Calculations on a Ga atom (with a share of the trapped electrons; neighbours O at 1.82, 1.89 and 2.00 Å; nearest metal Zn at 2.39 Å; 3.39 Å from the defect) at interstitial H (charge -1; as a hydroxyl; nearest metals Ga at 2.4 Å, Zn at 2.5 Å, Zn at 2.5 Å, Zn at 2.6 Å and Zn at 3.0 Å) in amorphous gallium zinc oxide with an atomic Ga:Zn ratio of 1:5 with LAK on r2SCAN geometries (remark: such values missed their lab check; a learned potential made the glass; it may ionize in a larger cell; metals trap two of the electrons, and in HSE06 such forms are almost never as stable as charge +1; includes a lasting rearrangement of the glass; the sign means little, as η is near 1) yield a quadrupole coupling C_Q of ⁷¹Ga of 27.0 MHz and a field-gradient asymmetry η of 0.90.

With LAK on r2SCAN geometries, we obtain for a Ga atom (bonded to 5 O; to 4 O without the defect; 3.66 Å from the defect) at an O vacancy (charge +2; the missing O was bonded to 2 In, 1 Ga and 1 Zn; nearest metals Zn at 1.9 Å, Ga at 2.0 Å, In at 2.4 Å, In at 2.6 Å and Ga at 3.3 Å) in amorphous In-Ga-Zn oxide (In:Ga:Zn = 2:1:2) (remark: such values missed their lab check; a learned potential made the glass) a quadrupole coupling C_Q of ⁷¹Ga of -19.6 MHz.

With HSE06 on r2SCAN geometries, we obtain for a Ga atom (bonded to 5 O; 3.86 Å from the defect) at interstitial H (charge -1; as H on metal; nearest metals Ga at 1.5 Å, Ga at 2.7 Å, Ga at 2.9 Å, Ga at 3.1 Å and Ga at 3.4 Å) in amorphous Ga2O3 (remark: such values missed their lab check; a learned potential made the glass; usually not the lowest form at this charge) a quadrupole coupling C_Q of ⁷¹Ga of -11.0 MHz.

With r²SCAN, we obtain for a Ga atom (bonded to 4 O at 1.85 to 1.90 Å) in amorphous In-Ga-Zn-O (In:Ga:Zn = 5:1:6) (defect-free, melt-quenched sample 4) (remark: such values missed their lab check; a learned potential made the glass) a quadrupole coupling C_Q of ⁷¹Ga of 15.9 MHz and a field-gradient asymmetry η of 0.13.

Calculations on a Ga atom (bonded to 5 O; to 6 O without the defect; 2.49 Å from the defect) at an O vacancy holding one H (charge +1; as H on metal; the missing O was bonded to 1 In, 2 Ga and 1 Zn; nearest metals Ga at 1.9 Å, Zn at 2.1 Å, In at 2.3 Å, Ga at 2.5 Å and Ga at 2.9 Å) in amorphous InGaZnO4 with r²SCAN (remark: such values missed their lab check; a learned potential made the glass) yield a quadrupole coupling C_Q of ⁷¹Ga of 19.0 MHz and a field-gradient asymmetry η of 0.43.

Calculations on a Ga atom (bonded to 4 O at 1.83 to 1.87 Å) (the higher in coupling of 2 such) in amorphous indium gallium oxide with an atomic In:Ga ratio of 1:1 (defect-free, melt-quenched sample 3) with r2SCAN with semicore states (remark: such values missed their lab check; a learned potential made the glass) yield a quadrupole coupling C_Q of ⁷¹Ga of 10.6 MHz.

With HSE06 on r2SCAN geometries, we obtain for a Ga atom (bonded to 4 O; 3.14 Å from the defect) at an O vacancy holding two H (charge 0; as two H on metals; the missing O was bonded to 1 In, 1 Ga and 2 Zn; nearest metals Zn at 1.7 Å, Ga at 1.9 Å, Zn at 2.3 Å, In at 2.4 Å and Zn at 3.5 Å) in amorphous In-Ga-Zn-O (In:Ga:Zn = 1:3:2) (remark: such values missed their lab check; a learned potential made the glass) a quadrupole coupling C_Q of ⁷¹Ga of 17.7 MHz.

Calculations on a Ga atom (bonded to 4 O at 1.81 to 1.91 Å) (the lower in coupling of 2 such) in amorphous indium gallium oxide with an atomic In:Ga ratio of 2:1 (defect-free, melt-quenched sample 1) with HSE06 on r2SCAN geometries (remark: such values missed their lab check; a learned potential made the glass) yield a quadrupole coupling C_Q of ⁷¹Ga of 19.9 MHz.

Calculations on a Ga atom (with a share of the trapped electrons; neighbours O at 1.81, 1.88 and 1.89 Å; nearest metal In at 2.58 Å; 2.74 Å from the defect) at interstitial H (charge -1; as a hydroxyl; nearest metals Ga at 2.6 Å, Ga at 2.6 Å, Ga at 2.7 Å, Ga at 2.8 Å and Ga at 2.8 Å) in amorphous indium gallium oxide with an atomic In:Ga ratio of 1:5 with LAK on r2SCAN geometries (remark: such values missed their lab check; a learned potential made the glass; metals trap two of the electrons, and in HSE06 such forms are almost never as stable as charge +1; includes a lasting rearrangement of the glass) yield a quadrupole coupling C_Q of ⁷¹Ga of -21.6 MHz and a field-gradient asymmetry η of 0.72.

With HSE06 on r2SCAN geometries, we obtain for a Ga atom (bonded to 5 O at 1.89 to 2.03 Å) in amorphous In-Ga-Zn oxide (In:Ga:Zn = 2:3:1) (defect-free, quenched sample 2) (remark: such values missed their lab check; a learned potential made the glass; the sign means little, as η is near 1) a quadrupole coupling C_Q of ⁷¹Ga of 13.6 MHz.

With HSE06 on r2SCAN geometries, we obtain for a Ga atom (with a share of the trapped electrons; neighbours O at 1.82, 1.94 and 2.02 Å; nearest metal Zn at 2.34 Å; 2.41 Å from the defect) at interstitial H (charge -1; as a hydroxyl; nearest metals Ga at 2.4 Å, In at 2.7 Å, In at 2.7 Å, In at 2.8 Å and In at 2.8 Å) in amorphous In-Ga-Zn-O (In:Ga:Zn = 2:1:1) (remark: such values missed their lab check; a learned potential made the glass; metals trap two of the electrons, and in HSE06 such forms are almost never as stable as charge +1) a quadrupole coupling C_Q of ⁷¹Ga of -36.4 MHz and a field-gradient asymmetry η of 0.45.

Calculations on a Ga atom (bonded to 5 O at 1.90 to 2.00 Å) in amorphous gallium zinc oxide with an atomic Ga:Zn ratio of 5:1 (defect-free, melt-quenched sample 1) with HSE06 on r2SCAN geometries (remark: such values missed their lab check; a learned potential made the glass; the sign means little, as η is near 1) yield a quadrupole coupling C_Q of ⁷¹Ga of -16.1 MHz.

Calculations on a Ga atom (bonded to 4 O; to 5 O without the defect; 3.50 Å from the defect) at interstitial H (charge -1; as H on metal; nearest metals Zn at 1.6 Å, Ga at 1.8 Å, Ga at 2.7 Å, Ga at 3.4 Å and Ga at 3.4 Å) in amorphous In-Ga-Zn oxide (In:Ga:Zn = 1:4:1) with LAK on r2SCAN geometries (remark: such values missed their lab check; a learned potential made the glass; usually not the lowest form at this charge) yield a quadrupole coupling C_Q of ⁷¹Ga of -15.1 MHz.

Calculations on a Ga atom (bonded to 4 O; 3.81 Å from the defect) at an O vacancy holding one H (charge +1; as H on metal; the missing O was bonded to 3 In and 1 Ga; nearest metals In at 1.9 Å, In at 2.2 Å, In at 2.6 Å, Ga at 2.7 Å and In at 3.8 Å) in amorphous In-Ga-Zn-O (In:Ga:Zn = 3:2:1) with r²SCAN (remark: such values missed their lab check; a learned potential made the glass) yield a quadrupole coupling C_Q of ⁷¹Ga of -23.7 MHz and a field-gradient asymmetry η of 0.32.

Calculations on a Ga atom (bonded to 6 O; 3.55 Å from the defect) at interstitial H (charge -1; as H on metal; nearest metals Zn at 1.8 Å, In at 1.8 Å, Ga at 2.5 Å, Ga at 3.1 Å and In at 3.2 Å) in amorphous In-Ga-Zn-O (In:Ga:Zn = 2:2:1) with HSE06 on r2SCAN geometries (remark: such values missed their lab check; a learned potential made the glass; usually not the lowest form at this charge) yield a quadrupole coupling C_Q of ⁷¹Ga of -23.5 MHz.

With r²SCAN, we obtain for a Ga atom (bonded to 4 O; 3.02 Å from the defect) at interstitial H (charge +1; as a hydroxyl; nearest metals In at 2.5 Å, Ga at 2.5 Å, In at 2.6 Å, Ga at 3.0 Å and Ga at 3.0 Å) in amorphous In-Ga-Zn-O (In:Ga:Zn = 1:2:1) (remark: such values missed their lab check; a learned potential made the glass; includes a lasting rearrangement of the glass) a quadrupole coupling C_Q of ⁷¹Ga of 13.2 MHz and a field-gradient asymmetry η of 0.46.

Calculations on a Ga atom (bonded to 4 O; 3.65 Å from the defect) at an O vacancy (charge +2; the missing O was bonded to 1 Ga and 3 Zn; nearest metals Zn at 2.2 Å, Ga at 2.5 Å, Zn at 2.6 Å, Zn at 2.7 Å and Zn at 3.4 Å) in amorphous In-Ga-Zn-O (In:Ga:Zn = 1:3:6) with LAK on r2SCAN geometries (remark: such values missed their lab check; a learned potential made the glass) yield a quadrupole coupling C_Q of ⁷¹Ga of -17.7 MHz.

With HSE06 on r2SCAN geometries, we obtain for a Ga atom (bonded to 4 O; 3.60 Å from the defect) at an O vacancy holding two H (charge 0; as two H on metals; the missing O was bonded to 4 Ga; nearest metals Ga at 1.6 Å, Ga at 2.1 Å, Ga at 2.3 Å, Ga at 2.3 Å and Ga at 3.2 Å) in amorphous indium gallium oxide with an atomic In:Ga ratio of 1:2 (remark: such values missed their lab check; a learned potential made the glass) a quadrupole coupling C_Q of ⁷¹Ga of 16.5 MHz.

With LAK on r2SCAN geometries, we obtain for a Ga atom (bonded to 5 O; 3.85 Å from the defect) at an O vacancy holding two H (charge +2; as one H on metal and a hydroxyl; the missing O was bonded to 2 Ga and 2 Zn; nearest metals Ga at 1.8 Å, Zn at 2.6 Å, Zn at 2.9 Å, Ga at 3.0 Å and Zn at 3.1 Å) in amorphous gallium zinc oxide with an atomic Ga:Zn ratio of 1:1 (remark: such values missed their lab check; a learned potential made the glass; the sign means little, as η is near 1) a quadrupole coupling C_Q of ⁷¹Ga of 9.5 MHz.

With HSE06 on r2SCAN geometries, we obtain for a Ga atom (bonded to 4 O; 3.54 Å from the defect) at an O vacancy (charge +2; the missing O was bonded to 2 In and 1 Ga; nearest metals In at 2.3 Å, In at 2.4 Å, Ga at 2.6 Å, Zn at 3.4 Å and Ga at 3.5 Å) in amorphous In-Ga-Zn-O (In:Ga:Zn = 3:1:2) (remark: such values missed their lab check; a learned potential made the glass) a quadrupole coupling C_Q of ⁷¹Ga of 11.0 MHz.

With r²SCAN, we obtain for a Ga atom (bonded to 5 O; 3.94 Å from the defect) at an O vacancy (charge 0; the missing O was bonded to 2 In and 2 Ga; nearest metals Ga at 1.5 Å, Ga at 1.7 Å, In at 2.3 Å, In at 2.4 Å and Ga at 3.4 Å) in amorphous In-Ga-Zn-O (In:Ga:Zn = 4:1:1) (remark: such values missed their lab check; a learned potential made the glass; the structure isn't a minimum in HSE06) a quadrupole coupling C_Q of ⁷¹Ga of 17.2 MHz and a field-gradient asymmetry η of 0.44.

With r2SCAN with semicore states, we obtain for a Ga atom (bonded to 4 O at 1.79 to 1.95 Å) in amorphous gallium zinc oxide with an atomic Ga:Zn ratio of 2:1 (defect-free, melt-quenched sample 1) (remark: such values missed their lab check; a learned potential made the glass) a quadrupole coupling C_Q of ⁷¹Ga of 16.6 MHz.

With LAK on r2SCAN geometries, we obtain for a Ga atom (with a share of the trapped electrons; neighbours O at 1.86, 1.92 and 1.95 Å; nearest metal Zn at 2.41 Å; 3.28 Å from the defect) at interstitial H (charge -1; as a hydroxyl; nearest metals Zn at 2.3 Å, Zn at 2.3 Å, Ga at 2.5 Å, Ga at 2.8 Å and In at 3.0 Å) in amorphous In-Ga-Zn-O (In:Ga:Zn = 1:1:2) (remark: such values missed their lab check; a learned potential made the glass; metals trap two of the electrons, and in HSE06 such forms are almost never as stable as charge +1) a quadrupole coupling C_Q of ⁷¹Ga of -23.5 MHz and a field-gradient asymmetry η of 0.37.